{"formula": "interstitial O near the interface of SiO2 on Si3N4", "case": "0.5 Å into the amorphous SiO2 from interface 2, bonded to 2 Si at charge +2, bonded to 2 Si at charge -2", "xc": "TASK", "remark": "one site in one model; includes a wider rearrangement of the stack; the same calculation in HSE06 missed its lab check", "trap energy E_T − E_V for the +1/0 transition, with respect to the a-Si3N4 valence band [eV]": 0.39}
{"formula": "zinc-blende GaP", "sg": "F-43m", "case": "Cl on P's site, net spin 0 μB at charge +2 and 1 μB at charge +1", "xc": "HISS", "remark": "one charge is never the lowest (negative U); such values missed their lab check", "vertical emission energy for radiative electron capture at charge state +2 [eV]": 0.56, "Franck-Condon photoionization energy for electron release from charge +1 [eV]": 0.68, "vertical emission energy for radiative hole capture at charge state +1 [eV]": 1.87, "Franck-Condon photoionization energy for hole release from charge +2 [eV]": 1.98}
{"formula": "wurtzite CdS", "sg": "P63mc, no. 186", "case": "interstitial Au atom", "xc": "DD-RSH-CAM + a hydrogenic model with r2SCAN's band mass", "remark": "a lower state may be missing; spin-orbit coupling matters here, and is left out; less sure for a partly filled d or f shell; this method missed its lab check", "donor level (1+/0) above E_v [eV]": 2.78, "donor ionization energy (1+/0) [eV]": 0.03}
{"formula": "borophosphosilicate glass (Si28B6P4O75, B:P:Si = 3:2:14)", "case": "reaction Si-O + CH3OH → Si-OCH3 + H-O of one molecule with one Si-O bond, at one 1.6 Å bond picked as typical, with the attacked Si bonded to 4 O, and the leaving O to 2 Si at an angle of 138° to the bond", "xc": "rev-vdW-DF2 on r2SCAN+rVV10 geometries", "remark": "the same calculation in r2SCAN+rVV10 missed its lab check on reaction energies; the glass is a bond-switching model", "ΔE_rxn (vs. free molecule + empty glass, negative = favourable) [eV]": 0.49}